DFT results

Task: estimate the r2SCAN meta-GGA result for YZrP2 (R-3m).
Answer: near-Fermi-level density of states (DOS, window half-width ≈ 0.4 eV) 0.352 states/eV per atom

Task: estimate the WC result for TaZn (P4/nmm, tetragonal).
Answer: near-Fermi-level density of states (DOS, window half-width ≈ 0.4 eV) 0.808 states/eV per atom

Task: estimate the r2SCAN meta-GGA result for a neutral Al vacancy in Y3MnAl3Ge2 (P-62m) (27-atom cell) (remark: not the ground state).
Answer: near-Fermi-level density of states (DOS, window half-width ≈ 0.4 eV) 0.433 states/eV per atom, spin polarization around the Fermi energy -27.70 %, net spin magnetization integrated over the cell 8.29 Bohr magnetons and maximum local spin moment 3.492 Bohr magnetons

Task: estimate the GGA-PBEsol result for a neutral V_Al center (next to 1 Ag, 8 Al, 1 Cu and 2 W) in W₂AgCuAl₈ (P312, trigonal) (36-atom simulation cell).
Answer: near-Fermi-level density of states (DOS, window half-width ≈ 0.4 eV) 0.522 states/eV per atom